Calculated properties

With r2SCAN on HSE06 geometries, we obtain for the nitrogen–nitrogen complex (N_O–N_O) in ferroelectric orthorhombic hafnium oxide (charge +3, spin 1/2, on the O site with 3 Hf at a mean 2.10 Å and the O site with 4 Hf at a mean 2.18 Å, about C1 symmetry, nucleus: O with 4 Hf at 2.14 to 2.28 Å, 4.39 Å from the atom with the most spin) (remark: the electron may be partly the host's own; the sign means little, as η is near 1) a ¹⁷O quadrupole coupling constant of -0.69 MHz.
Calculations on the titanium–vacancy complex (Ti_Mg–Va_O) in magnesium oxide (charge +1, spin 1/2, about C2v symmetry, nucleus: O with 6 Mg at 2.07 to 2.11 Å, 4.67 Å from the atom with the most spin, mean of 2 alike) with r2SCAN on HSE06 geometries yield a ¹⁷O quadrupole coupling constant of -0.30 MHz and a ∫(ρ↑ − ρ↓) dV over the atom's Voronoi cell of -0.003 electrons.
With r2SCAN on HSE06 geometries, we obtain for substitutional molybdenum on the aluminum site (Mo_Al) in alpha-alumina (charge 0, spin 3/2, about C3 symmetry, nucleus: O with 3 Al at 1.82 to 1.97 Å and 1 Mo at 2.03 Å, 2.03 Å from the atom with the most spin, mean of 3 alike) a ¹⁷O quadrupole coupling constant of 2.09 MHz and a ∫(ρ↑ − ρ↓) dV over the atom's Voronoi cell of 0.107 electrons.
Calculations on the hafnium–lanthanum complex (Hf_Zr–La_Zr) in baddeleyite (zirconia) (charge 0, spin 1/2, about C1 symmetry, nucleus: O with 3 Zr at 2.06 to 2.16 Å, 4.96 Å from the atom with the most spin) with r2SCAN on HSE06 geometries (remark: a lower, rearranged state exists) yield a ¹⁷O quadrupole coupling constant of -0.55 MHz and a ∫(ρ↑ − ρ↓) dV over the atom's Voronoi cell of 0.018 electrons.